Q: What does PET-OMat-S (machine-learned potential) give for Ni8W (I4/mmm)?
A: The V/N is 11.2 Å³ per atom.

Q: What does r²SCAN give for ordered Hf0.8Ti0.2Zn (P4/mmm)?
A: The V/N is 17.1 Å³ per atom.

Q: What does PET-OMAD-S (machine-learned potential) give for Au4GaSc2Zn (R-3m)?
A: The V/N is 17.1 Å³ per atom.

Q: What does PET-OMat-S (machine-learned potential) give for TiNi2 (Fmmm)?
A: The V/N is 12.4 Å³ per atom.